Computed values

Calculations on a Zn atom (neighbours O at 1.99, 2.08, 2.13 and 2.23 Å; H at 1.74 Å; nearest metal In at 3.02 Å; 1.74 Å from the defect) at an O vacancy holding one H (charge 0; as H on metal; the missing O was bonded to 1 In and 3 Zn; nearest metals Zn at 1.7 Å, In at 1.9 Å, Zn at 2.1 Å, Zn at 2.6 Å and Zn at 3.5 Å) in amorphous In-Ga-Zn oxide (In:Ga:Zn = 1:1:2) with LAK on r2SCAN geometries (remark: a learned potential made the glass; it may ionize in a larger cell; this form is never the stable one in HSE06) yield a net s spin on the atom (in its PAW sphere) of 0.016 electrons, a net p spin on the atom (in its PAW sphere) of 0.013 electrons and a net d spin on the atom (in its PAW sphere) of 0.005 electrons.
Calculations on a Ga atom (neighbours O at 1.84, 1.84, 1.85 and 1.91 Å; nearest metal Ga at 3.12 Å; 4.7 Å from the defect) at an O vacancy (charge +1; the missing O was bonded to 2 Ga and 1 Zn; nearest metals Ga at 1.6 Å, Zn at 2.6 Å, Ga at 2.7 Å, Ga at 3.1 Å and Zn at 3.2 Å) in a-GaZnO (Ga:Zn = 1:1) with LAK on r2SCAN geometries (remark: a learned potential made the glass; this form is never the stable one in HSE06) yield a net s spin on the atom (in its PAW sphere) of 0.001 electrons, a net p spin on the atom (in its PAW sphere) of 0.001 electrons and a net d spin on the atom (in its PAW sphere) of 0.001 electrons.
Calculations on an H atom (neighbours Zn at 1.69 Å (which has 4 O), In at 2.04 Å (4 O); nearest O at 2.35 and 2.56 Å) at interstitial H (charge 0; as H on metal; nearest metals Zn at 1.7 Å, In at 2.0 Å, Zn at 3.1 Å, In at 3.2 Å and Ga at 3.3 Å) in a-InGaZnO (In:Ga:Zn = 2:1:2) with LAK on r2SCAN geometries (remark: a learned potential made the glass; the structure isn't a minimum in HSE06; this form is never the stable one in HSE06) yield a net s spin on the atom (in its PAW sphere) of 0.136 electrons.
Calculations on an O atom (neighbours Ga at 1.93 Å (which has 5 O), Zn at 1.97 Å (4 O), In at 2.18 Å (5 O), In at 2.34 Å (4 O); 4.65 Å from the defect) at an O vacancy holding one H (charge 0; as H on metal; the missing O was bonded to 1 In, 1 Ga and 1 Zn; nearest metals Ga at 1.7 Å, Zn at 1.9 Å, Zn at 2.9 Å, In at 3.1 Å and In at 3.6 Å) in reduced-density amorphous InGaZnO4 (ρ = 5.24 g cm⁻³) with LAK on r2SCAN geometries (remark: a learned potential made the glass; it may ionize in a larger cell) yield a net s spin on the atom (in its PAW sphere) of 0.006 electrons and a net p spin on the atom (in its PAW sphere) of 0.036 electrons.
With LAK on r2SCAN geometries, we obtain for a Zn atom (neighbours O at 1.92, 2.00, 2.02 and 2.04 Å; nearest metal Zn at 2.74 Å; 2.19 Å from the defect) at an O vacancy (charge +1; the missing O was bonded to 1 Ga and 3 Zn; nearest metals Zn at 1.6 Å, Zn at 1.9 Å, Zn at 2.2 Å, Ga at 3.2 Å and Zn at 3.2 Å) in a-GaZnO (Ga:Zn = 1:2) (remark: a learned potential made the glass; this form is never the stable one in HSE06) a net s spin on the atom (in its PAW sphere) of 0.003 electrons, a net p spin on the atom (in its PAW sphere) of 0.006 electrons and a net d spin on the atom (in its PAW sphere) of 0.013 electrons.
With LAK on r2SCAN geometries, we obtain for a Zn atom (neighbours O at 1.90, 1.94, 1.95 and 2.03 Å; nearest metal Zn at 2.92 Å; 4.0 Å from the defect) at an O vacancy holding two H (charge +1; as two H on metals; the missing O was bonded to 1 In and 3 Zn; nearest metals In at 1.9 Å, Zn at 2.1 Å, Zn at 2.2 Å, Zn at 2.4 Å and In at 3.3 Å) in a-InZnO (In:Zn = 1:3) (remark: a learned potential made the glass; the structure isn't a minimum in HSE06; this form is never the stable one in HSE06) a net s spin on the atom (in its PAW sphere) of -0.003 electrons, a net p spin on the atom (in its PAW sphere) of 0.000 electrons and a net d spin on the atom (in its PAW sphere) of 0.016 electrons.
Calculations on a Ga atom (neighbours O at 1.82, 1.84, 1.86 and 2.20 Å; nearest metal Ga at 2.89 Å; 2.19 Å from the defect) at an O vacancy (charge +1; the missing O was bonded to 3 Ga; nearest metals Ga at 1.9 Å, Ga at 2.2 Å, Ga at 2.2 Å, Ga at 3.3 Å and In at 3.3 Å) in a-InGaO (In:Ga = 1:1) with DFT-r2SCAN (remark: a learned potential made the glass; it may ionize in a larger cell; this form is never the stable one in HSE06) yield a net s spin on the atom (in its PAW sphere) of 0.010 electrons, a net p spin on the atom (in its PAW sphere) of 0.011 electrons and a net d spin on the atom (in its PAW sphere) of 0.003 electrons.
Calculations on a Zn atom (neighbours O at 1.92, 1.95, 2.11 and 2.34 Å; H at 1.78 Å; nearest metal In at 3.22 Å; 1.78 Å from the defect) at interstitial H (charge 0; as H on metal; nearest metals Zn at 1.8 Å, Ga at 2.5 Å, Ga at 2.9 Å, Ga at 3.0 Å and Ga at 3.1 Å) in a-InGaZnO (In:Ga:Zn = 1:2:1) with LAK on r2SCAN geometries (remark: a learned potential made the glass; this form is never the stable one in HSE06) yield a net s spin on the atom (in its PAW sphere) of -0.005 electrons, a net p spin on the atom (in its PAW sphere) of 0.014 electrons and a net d spin on the atom (in its PAW sphere) of 0.054 electrons.
With LAK on r2SCAN geometries, we obtain for a Ga atom (neighbours O at 1.79, 1.84, 1.86 and 1.94 Å; nearest metal Ga at 2.83 Å; 4.41 Å from the defect) at an O vacancy (charge +1; the missing O was bonded to 2 In and 2 Ga; nearest metals Ga at 1.7 Å, In at 2.0 Å, In at 2.4 Å, Ga at 2.5 Å and Ga at 3.4 Å) in a-InGaO (In:Ga = 1:2) (remark: a learned potential made the glass; this form is never the stable one in HSE06) a net s spin on the atom (in its PAW sphere) of 0.003 electrons, a net p spin on the atom (in its PAW sphere) of 0.003 electrons and a net d spin on the atom (in its PAW sphere) of 0.000 electrons.
Calculations on an In atom (neighbours O at 2.08, 2.12, 2.18 and 2.27 Å; nearest metal Zn at 2.93 Å; 2.02 Å from the defect) with the most spin in its sphere at an O vacancy (charge +1; the missing O was bonded to 1 In and 2 Zn; nearest metals Zn at 1.9 Å, In at 2.0 Å, Zn at 2.9 Å, Zn at 3.3 Å and Zn at 3.4 Å) in a-InZnO (In:Zn = 1:2) with DFT-r2SCAN (remark: a learned potential made the glass; it may ionize in a larger cell; this form is never the stable one in HSE06) yield a net s spin on the atom (in its PAW sphere) of 0.080 electrons, a net p spin on the atom (in its PAW sphere) of 0.046 electrons and a net d spin on the atom (in its PAW sphere) of 0.011 electrons.
With DFT-r2SCAN, we obtain for an O atom (neighbours Ga at 1.87 Å (which has 4 O), Zn at 1.93 Å (3 O), Zn at 2.00 Å (3 O), Zn at 2.11 Å (4 O); 2.87 Å from the defect) at an O vacancy (charge +1; the missing O was bonded to 4 Zn; nearest metals Zn at 1.8 Å, Zn at 2.1 Å, Zn at 2.3 Å, Zn at 2.5 Å and Zn at 3.4 Å) in a-GaZnO (Ga:Zn = 1:5) (remark: a learned potential made the glass; this form is never the stable one in HSE06) a net s spin on the atom (in its PAW sphere) of 0.008 electrons and a net p spin on the atom (in its PAW sphere) of 0.052 electrons.
With HSE06 on r2SCAN geometries, we obtain for an H atom (neighbours Zn at 1.62 Å (which has 3 O), Zn at 1.71 Å (3 O); nearest O at 2.58 and 2.71 Å) at an O vacancy holding one H (charge 0; as H on metal; the missing O was bonded to 2 In and 2 Zn; nearest metals Zn at 1.9 Å, In at 2.0 Å, Zn at 2.0 Å, In at 2.5 Å and In at 3.5 Å) in a-InGaZnO (In:Ga:Zn = 2:1:3) (remark: a learned potential made the glass; it may ionize in a larger cell; this form is never the stable one in HSE06) a net s spin on the atom (in its PAW sphere) of 0.016 electrons.
Calculations on an In atom (neighbours O at 2.14, 2.15, 2.15, 2.19, 2.25 and 2.27 Å; nearest metal Zn at 2.97 Å; 2.95 Å from the defect) at interstitial H (charge 0; as H on metal; nearest metals Zn at 1.7 Å, Ga at 2.5 Å, In at 2.8 Å, Ga at 2.9 Å and In at 2.9 Å) in amorphous In-Ga-Zn oxide (In:Ga:Zn = 3:2:1) with DFT-r2SCAN (remark: a learned potential made the glass; this form is never the stable one in HSE06) yield a net s spin on the atom (in its PAW sphere) of -0.002 electrons, a net p spin on the atom (in its PAW sphere) of -0.002 electrons and a net d spin on the atom (in its PAW sphere) of 0.000 electrons.
Calculations on an O atom (neighbours Zn at 1.97 Å (which has 4 O), Zn at 2.03 Å (5 O), In at 2.16 Å (6 O), In at 2.17 Å (6 O); 2.36 Å from the defect) at interstitial H (charge 0; as H on metal; nearest metals Zn at 1.8 Å, Zn at 1.9 Å, Zn at 2.4 Å, In at 2.6 Å and In at 2.9 Å) in a-InZnO (In:Zn = 2:1) with HSE06 on r2SCAN geometries (remark: a learned potential made the glass; the structure isn't a minimum in HSE06; this form is never the stable one in HSE06) yield a net s spin on the atom (in its PAW sphere) of 0.003 electrons and a net p spin on the atom (in its PAW sphere) of 0.069 electrons.
With DFT-r2SCAN, we obtain for an O atom (neighbours Ga at 1.84 Å (which has 4 O), Ga at 1.86 Å (3 O), Zn at 1.95 Å (4 O); 3.28 Å from the defect) at an O vacancy (charge +1; the missing O was bonded to 2 Ga and 1 Zn; nearest metals Ga at 1.9 Å, Zn at 2.0 Å, Ga at 2.2 Å, Ga at 3.2 Å and Ga at 3.5 Å) in amorphous Ga-Zn oxide (Ga:Zn = 2:1) (remark: a learned potential made the glass; this form is never the stable one in HSE06) a net s spin on the atom (in its PAW sphere) of 0.005 electrons and a net p spin on the atom (in its PAW sphere) of 0.042 electrons.
With HSE06 on r2SCAN geometries, we obtain for an In atom (neighbours O at 2.10, 2.12, 2.13, 2.19 and 2.21 Å; nearest metal Zn at 2.97 Å; 4.06 Å from the defect) at an O vacancy (charge +1; the missing O was bonded to 1 In, 1 Ga and 2 Zn; nearest metals Ga at 1.9 Å, In at 2.0 Å, Zn at 2.0 Å, Zn at 2.8 Å and Zn at 2.9 Å) in a-InGaZnO (In:Ga:Zn = 5:1:6) (remark: a learned potential made the glass; it may ionize in a larger cell; this form is never the stable one in HSE06) a net s spin on the atom (in its PAW sphere) of 0.003 electrons, a net p spin on the atom (in its PAW sphere) of 0.001 electrons and a net d spin on the atom (in its PAW sphere) of 0.000 electrons.